Calculated properties

[rev-vdW-DF2//r2SCAN+rVV10] a-SiO2 (4.1 OH/nm²), reaction [C5H13O2Si]* + Ru(tmm)(CO)3 → [C5H13O2Si]Ru(tmm)(CO)2* + CO (Ru(tmm)(CO)3 = tricarbonyl(trimethylenemethane)ruthenium) at a full inhibitor layer of trimethoxy(propyl)silane (bound by Si(nPr)(OMe)3 + H* → SiC5H13O2* + CH4O; 2.8 per nm²), 1.45 nm² cell (remark: not checked against measurements; one patch of a glass that a learned potential made; the separated products may be too high; the slab has a lower form): overall energy change of reaction from isolated reactants to isolated products = 1.41 eV
[harmonic transition-state theory on RPBE//rev-vdW-DF2] the reaction CoCl2* + SiH3* → CoCl* + SiH3Cl* on Si-terminated CoSi2(111) (remark: only an estimate, as no saddle converged; further bonds break past the saddle): lg(kf/s⁻¹) at 200 °C, site-normalised, unit coverages = 5.9, lg(kf/s⁻¹) at 300 °C, site-normalised, unit coverages = 6.9, lg(kf/s⁻¹) at 400 °C, site-normalised, unit coverages = 7.7, base-10 logarithm of the per-site reverse rate constant in s⁻¹ at 300 °C and unit coverages = 9.5
[rev-vdW-DF2] RuCl2(CO)3* on mixed Ru/Si-terminated RuSi(110) (CsCl structure): adsorption zero-point energy difference, adsorbed minus free state = -0.03 eV, total net Bader charge summed over the adsorbate atoms = -0.99 e, work function change upon adsorption at one adsorbate per 0.97 nm² = 0.49 eV, harmonic ν_max of the adsorbate = 2053 cm-1
[DFT (r2SCAN)] amorphous In-Ga-Zn oxide (In:Ga:Zn = 1:1:2), O atom (bonded to 3 In and 1 Ga; 3.90 Å from the defect) at an O vacancy holding two H (charge 0; as two H on metals; the missing O was bonded to 2 In and 2 Zn; nearest metals Zn at 1.8 Å, In at 2.2 Å, In at 2.4 Å, Zn at 3.0 Å and Ga at 3.4 Å) (remark: not checked against measurements; a learned potential made the glass; with the core hole its sign may differ): initial-state O 1s core-level binding energy shift relative to the O average in the defect-free film = 0.72 eV, initial-state O 1s core-level shift (CLS) from the same atom's binding energy in the pristine structure = 0.16 eV
[vdW-DF2] SiCl2/NH-terminated TiN(111), NH filling the next N layer, coverage 1.08 per nm², intact (remark: an idealized termination): shortest bond from adsorbate Si to surface N = 1.79 Å
[LAK ΔSCF on r2SCAN geometries] W(110)/m-HfO2(010)/W(110) stack with 5.6 extra O atoms per nm², O atom (bonded to 2 Hf at 2.00 to 2.06 Å and 1 W at 2.01 Å; 1.9 Å into the monoclinic HfO2(010) from the electrode's outer plane) in a stack (remark: atoms' shifts narrowly missed their lab check; one small model of the interface; the shift's zero is unsure by a few tenths of an eV): EB − ⟨EB⟩ for O 1s (average taken in monoclinic HfO2(010), 3–5.5 Å from the metal) = -0.73 eV
[r2SCAN+rVV10//rev-vdW-DF2] Ta2Si (I4/mcm): ΔfH at T = 298 K within the harmonic approximation = -0.619 eV per atom
[DFT (r2SCAN)] ferroelectric orthorhombic hafnia, Ta(Hf) center: Ta–O nearest-neighbour bond length for charge -5 = 2.08 Å, Ta off-site displacement, q = -5 = 0.66 Å
[PBEsol on rescaled RPBE geometries] Co (P63/mmc), B trapped at a vacancy, ferromagnetic, B next to 12 Co, including the vacancy's formation, B taken from B2H6 with release of H2 (remark: not checked against measurements): heat of solution without zero-point correction = 0.79 eV, E_sol incl. RPBE ZPE = 0.38 eV
[rev-vdW-DF2] SiMe3(NMe2) adsorbed on bare Al(111), coverage 0.91 per nm², intact: shortest bond from adsorbate N to surface Al = 2.25 Å
[DFT-PBEsol] monoclinic (P21/c) ZrO2 with Ge on 6.25% of the cation sites, clamped to the polar phase's (001) plane at +1% biaxial strain, in its own lowest orientation, one quasi-random Zr30Ge2O64 cell (remark: not checked against measurements): average clamped static dielectric constant = 20.2, out-of-plane static dielectric constant at constant strain, long and twofold axes lying in the film plane = 23.3, mean high-frequency relative permittivity = 5.26, lowest principal static dielectric constant at constant strain = 17.1, intermediate principal static κ at fixed strain = 20.3, maximum principal static dielectric constant, strain-clamped = 23.3
[rev-vdW-DF2] C2H6 adsorbed on Si-terminated MnP-type RhSi(011) (axes b < a < c) (remark: this method missed its lab check): adsorption energy (negative values indicate binding) = -0.26 eV, ΔEf [CH4(g)/H2(g) reference] = 0.45 eV
[DFT (r2SCAN)] BaPd5 (P6/mmm), r2SCAN structure: ρ₀λ product along a (constant mean free path approximation) = 14.3 ×10⁻¹⁶ Ω m², resistivity–mean free path product for transport along c, constant-λ approximation = 8.03 ×10⁻¹⁶ Ω m², ρλ (constant λ, from direction-averaged σ) = 11.3 ×10⁻¹⁶ Ω m²
[optB88-vdW//r2SCAN+rVV10] pristine Ru(0001), reaction HfCp(NMe2)3 → C11H22HfN3* + H* (by C-H scission; HfCp(NMe2)3 = (cyclopentadienyl)tris(dimethylamido)hafnium) at a full inhibitor layer of CF3COOH (bound by CF3COOH → C2O2F3* + ½ H2; 6.3 per nm²), less one molecule per cell,, 1.57 nm² cell (remark: not checked against measurements): transition-state energy referenced to the reactants at infinite separation = 0.62 eV, transition-state energy difference between the inhibited and uninhibited surfaces (inhibited − uninhibited, each at its best site) = 2.80 eV
[optB88-vdW//rev-vdW-DF2] SiH3CH3* dissociation into SiH2CH3* and H* on the Si-terminated (112) surface of tetragonal MoSi2 with 14.5 preadsorbed F atoms per nm², 1.24 nm² cell (remark: the same calculation in rev-vdW-DF2 missed its lab check on clean surfaces' barriers; the layer has a lower arrangement that the search missed; the surface itself rearranges; the layer rearranges into a higher form than its reference, and a lower one may exist; may include a further rebuilding of the surface; it binds differently on the clean surface): TS energy shift, covered minus clean surface, gas-referenced = 0.41 eV
[r2SCAN-D4//ωB97X-D3(BJ)] gas-phase dissociative electron attachment e⁻ + Pd(allyl)F → PdF + allyl⁻ (remark: not checked against measurements): thermochemical threshold at 0 K = 2.67 eV
[r2SCAN+rVV10 on rescaled rev-vdW-DF2 geometries] magnesium replacing one host atom in the outermost plane of the molybdenum (110) surface (remark: the same calculation in rev-vdW-DF2 missed its lab check on pure metals): E_sub (Mg replacing Mo, solid Mg and Mo as references) = -0.44 eV, ΔE_seg (this site minus the equivalent site at 4.4 Å depth) = -1.25 eV
[DFT (r2SCAN)] amorphous indium gallium zinc oxide with an atomic ratio of In:Ga:Zn = 4:2:3, O atom (bonded to 2 In and 1 Ga; 2.56 Å from the defect) at an O vacancy (charge +2; the missing O was bonded to 2 In and 2 Ga; nearest metals Ga at 2.3 Å, In at 2.3 Å, Ga at 2.6 Å, In at 2.6 Å and In at 3.4 Å) (remark: such values missed their lab check; a learned potential made the glass): NQCC C_Q for ¹⁷O = 4.97 MHz, η (EFG) = 0.37
[PBEsol (partly with r2SCAN force constants) + T-matrix and Boltzmann transport] α-aluminum oxide, W(Al) center, charge +3, no free-carrier scattering, 1e20 defects/cm³ (remark: the same calculation in r2SCAN missed its lab check on dopants that give free carriers; the defect's scattering is probably a little low): average rate of phonon scattering by defects at 2 THz from bond-stiffness changes alone = 1.5 ns⁻¹, average rate of phonon scattering by defects at 3 THz from bond-stiffness changes alone = 8.7 ns⁻¹, average rate of phonon scattering by defects at 4 THz from bond-stiffness changes alone = 37 ns⁻¹, average rate of phonon scattering by defects at 6 THz from bond-stiffness changes alone = 230 ns⁻¹, average rate of phonon scattering by defects at 8 THz from bond-stiffness changes alone = 210 ns⁻¹, average rate of phonon scattering by defects at 12 THz from bond-stiffness changes alone = 200 ns⁻¹
[r2SCAN+rVV10//rev-vdW-DF2] Co(EtCp)2 adsorbed on Al/Co-terminated CoAl(110) (remark: the same calculation in rev-vdW-DF2 missed its lab check on binding energies; the slab's lower magnetic state isn't used): G_ads (harmonic), 10 Pa, 200 °C = -0.29 eV, G_ads (harmonic), 10 Pa, 300 °C = 0.03 eV, G_ads (harmonic), 10 Pa, 400 °C = 0.34 eV
[DD-RSH-CAM] zinc(II) selenide, Ru(i) center (remark: a lower state may be missing; less sure for a partly filled d or f shell; this method missed its lab check): (+2/+1) double donor level above the valence band = 1.11 eV, (+2/+1) double donor level below the conduction band = 1.97 eV, (+1/0) donor level above the valence band = 1.88 eV, (+1/0) donor level below the conduction band = 1.20 eV
[r2SCAN-D4//ωB97X-D3(BJ)] gas-phase negative ion formation via e⁻ + SnCl4(OH2) → SnCl3(OH2) + Cl⁻ (remark: not checked against measurements): thermochemical threshold at 0 K = -0.19 eV
[CCSD(T)//ωB97X-D3(BJ)] gas-phase ligand exchange via proton transfer NbF5 + (CH3)2NNH2 → Nb(CH3N(CH3)NH)F4 + HF (remark: the same calculation in ωB97M-V missed its lab check on transition metals' reaction enthalpies): ΔH of reaction at 298 K = -3.6 kJ mol⁻¹
[ωB97M-V/SMD//B3LYP-D4] intermediate in the aqueous oxidation of the Ge-H bond of Ge(SiH3)2(OH)-H (a cluster model of SiGe) by HO2⁻, 3 further explicit waters, etchant at 1 mol/L, multistep oxidation; at this point: adduct: bond order (Wiberg) of the Ge–H linkage to the departing fragment = 0.92, charge of the central Ge in Knizia's intrinsic atomic orbital scheme = 0.50 e, IAO-derived partial atomic charge on the H being displaced = -0.11 e
[HSE06-D3(BJ)//r2SCAN+rVV10] adsorbate-free monoclinic ZrO2(001), etch step HBr(g) → Br (on 2 Zr) + H (on 1 O) (HBr splitting its H-Br bond, starting over Zr and O), 1.07 nm² cell (remark: not checked against measurements; other bonds change too; the surface is metastable, as it has a lower form): energy of the same dissociation (from the separated reactants to its lowest product found, which may be bonded otherwise than in the equation) = -2.99 eV
[rev-vdW-DF2] sulfur incorporated at one Si lattice site 2.5 Å beneath the Si-terminated (112) surface of WSi2 (tetragonal) (remark: this method missed its lab check on pure metals): substitution energy of S for Si (S referenced to gas-phase H2S minus H2, Si to solid Si) = 0.76 eV, ΔE_seg (this site minus the equivalent site at 4.4 Å depth) = -0.11 eV
[transition-state theory with Eckart tunneling on ωB97M-V//ωB97X-D3(BJ)] gas-phase abstraction Sc(MeCp)3 + H → Sc(cyclo[C(CH2)CHCHCHCH])(MeCp)2 + H2 (remark: not checked against measurements): common logarithm of the limiting high-pressure reaction probability per collision at 100 °C = -6.0, common logarithm of the limiting high-pressure reaction probability per collision at 200 °C = -5.3, common logarithm of the limiting high-pressure reaction probability per collision at 300 °C = -4.8, common logarithm of the limiting high-pressure reaction probability per collision at 400 °C = -4.5
[r2SCAN+rVV10//rev-vdW-DF2] SiH3F(ads) → SiH3(ads) + F(ads) on NiSi(111) with mixed Ni/Si termination (remark: the same calculation in rev-vdW-DF2 missed its lab check): activation energy (Ea) relative to the adsorbed reactant state = 0.65 eV, apparent activation barrier, referenced to the gas-phase reactant = 0.32 eV
[ωB97M-V with measured sublimation enthalpies and rev-vdW-DF2's formation energy of the solid] reaction 3 Ni(CH2CHCH2)Cp(g) + 1/2 [AlCl3]2(g) + 9/10 H2(g) → Ni3Al(s) + 24/5 CpH(g) + 3 HCl(g) (remark: this method missed its lab check): reaction enthalpy ΔH at T = 298 K = -0.62 eV
[HSE06 on r2SCAN+rVV10 geometries] NbOI2-type NbOBr2 monolayer, at +2% biaxial strain, relaxed from a polar start (remark: not checked against measurements): valence band maximum relative to the vacuum above (at X) = -6.338 eV, E_CBM at Y w.r.t. the vacuum above the top surface = -4.409 eV
[DFT (r2SCAN)] amorphous indium-gallium oxide (2:1 In:Ga), O atom (bonded to 1 In and 2 Ga; 3.28 Å from the defect) at an O vacancy holding two H (charge +2; as one H on metal and a hydroxyl; the missing O was bonded to 3 In and 1 Ga; nearest metals In at 2.1 Å, Ga at 2.1 Å, In at 2.4 Å, In at 2.6 Å and In at 3.3 Å) (remark: not checked against measurements; a learned potential made the glass; without the cell's charged background, about 0.2 eV higher per unit of positive charge; with the core hole its sign may differ): initial-state O 1s core-level binding energy shift relative to the O average in the defect-free film = 0.00 eV, initial-state O 1s core-level shift (CLS) from the same atom's binding energy in the pristine structure = 0.11 eV
[PBEsol with spin-orbit coupling] SnS-type GeSe monolayer, at +2% strain along the zigzag axis with the other axis held, relaxed from a polar start (remark: not checked against measurements): valence band maximum relative to the vacuum above (at 0.75 of the way from Γ to X) = -4.539 eV, conduction band minimum relative to the vacuum above (at 0.80 of the way from Γ to X) = -3.581 eV